First-principles data

## 2H-WSe2, Ba substitutional on W
r²SCAN+rVV10 results
distance between Ba and its nearest neighbor Se in the +1 charge state: 2.78 Å
Ba off-site displacement, q = +1: 0.62 Å